DFT results

Formula  Symmetry  Functional  Formation energy referenced to the P21/m phases of HfS3 and ZrS3 [meV per atom]
HfZrS6  Pm  LDA  0.347